formula  space group  theory  remark  enthalpy of formation [eV per atom]
Os4Cu3CaO12  Im-3  PBEsol  doubtful: it includes the strain energy of another functional's geometry  -1.05